| crystal | space group | functional | result |
|---|---|---|---|
| MgSb2F12 | C2 | r²SCAN+rVV10 | Sb NQCC (absolute value) 77.2 MHz; frequency of the uppermost Sb NQR line 23.0 MHz |
| Hg3AsS4Br | P63mc | r2SCAN meta-GGA | Br NQCC (absolute value) 28.3 MHz; frequency of the uppermost Br NQR line 14.2 MHz |
| LaMg2TaN4 | Pmn21 | r2SCAN meta-GGA | Mg NQCC (absolute value) 3.20 MHz; frequency of the uppermost Mg NQR line 0.913 MHz; electric field gradient V_zz at Ta 15.7 ×10²¹ V/m²; asymmetry parameter η of the Ta EFG tensor 0.49; Ta NQCC (absolute value) 1200 MHz; frequency of the uppermost Ta NQR line 251 MHz |
| Rb3La3HfTe8 | R-3m | r²SCAN+rVV10 | La NQCC (absolute value) 18.0 MHz; frequency of the uppermost La NQR line 3.87 MHz; electric field gradient V_zz at Hf -1.73 ×10²¹ V/m²; asymmetry parameter η of the Hf EFG tensor 0.00; Hf NQCC (absolute value) 141 MHz; frequency of the uppermost Hf NQR line 30.3 MHz |
| Cs2Ba3Cu2Sb2S10 | C2/m | r²SCAN+rVV10 | Cu NQCC (absolute value) 13.5 MHz; frequency of the uppermost Cu NQR line 7.76 MHz; electric field gradient V_zz at Sb -27.6 ×10²¹ V/m²; asymmetry parameter η of the Sb EFG tensor 0.03; Sb NQCC (absolute value) 362 MHz; frequency of the uppermost Sb NQR line 109 MHz |
| Cs2MgI3Br | Immm | r²SCAN+rVV10 | Mg NQCC (absolute value) 1.43 MHz; frequency of the uppermost Mg NQR line 0.379 MHz; electric field gradient V_zz at Br 20.3 ×10²¹ V/m²; asymmetry parameter η of the Br EFG tensor 0.12; Br NQCC (absolute value) 152 MHz; frequency of the uppermost Br NQR line 76.0 MHz |
| Zr3NiIr2InGa2 | Amm2 | r2SCAN meta-GGA | In NQCC (absolute value) 145 MHz; frequency of the uppermost In NQR line 23.1 MHz; electric field gradient V_zz at Ga 3.43 ×10²¹ V/m²; asymmetry parameter η of the Ga EFG tensor 0.59; Ga NQCC (absolute value) 14.2 MHz; frequency of the uppermost Ga NQR line 7.49 MHz |
| C15H11NO3S | P-1 | r²SCAN+rVV10 | S NQCC (absolute value) 57.2 MHz; frequency of the uppermost S NQR line 31.4 MHz |
| RbVP2O7 | P21/c | r²SCAN+U | V NQCC (absolute value) 11.3 MHz; frequency of the uppermost V NQR line 2.43 MHz |
| zavaritskite (BiOF) | - | r2SCAN meta-GGA | O NQCC (absolute value) 0.536 MHz; frequency of the uppermost O NQR line 0.161 MHz; electric field gradient V_zz at F 1.37 ×10²¹ V/m²; asymmetry parameter η of the F EFG tensor 0.00 |
| MgInGaSe4 | I-4 | r²SCAN+rVV10 | In NQCC (absolute value) 0.638 MHz; frequency of the uppermost In NQR line 0.106 MHz; electric field gradient V_zz at Ga 1.46 ×10²¹ V/m²; asymmetry parameter η of the Ga EFG tensor 0.00; Ga NQCC (absolute value) 6.02 MHz; frequency of the uppermost Ga NQR line 3.01 MHz |
| TlSrLaBr6 | P-31c | r²SCAN+rVV10 | Br NQCC (absolute value) 52.1 MHz; frequency of the uppermost Br NQR line 27.4 MHz |
| SrCaPd5As2 | P4/mmm | r2SCAN meta-GGA | Ca NQCC (absolute value) 0.774 MHz; frequency of the uppermost Ca NQR line 0.166 MHz; electric field gradient V_zz at As 15.4 ×10²¹ V/m²; asymmetry parameter η of the As EFG tensor 0.00; As NQCC (absolute value) 116 MHz; frequency of the uppermost As NQR line 57.9 MHz |
| LaNiPdSi2 | I-4m2 | r2SCAN meta-GGA | Ni NQCC (absolute value) 0.733 MHz; frequency of the uppermost Ni NQR line 0.367 MHz; electric field gradient V_zz at Pd 1.67 ×10²¹ V/m²; asymmetry parameter η of the Pd EFG tensor 0.00; Pd NQCC (absolute value) 26.7 MHz; frequency of the uppermost Pd NQR line 8.00 MHz |
| MnCr2S4 | C2/m | r2SCAN meta-GGA | Cr NQCC (absolute value) 2.78 MHz; frequency of the uppermost Cr NQR line 1.40 MHz |
| keutschite (AgCu2AsS4) | - | r2SCAN meta-GGA | S NQCC (absolute value) 32.0 MHz; frequency of the uppermost S NQR line 16.0 MHz |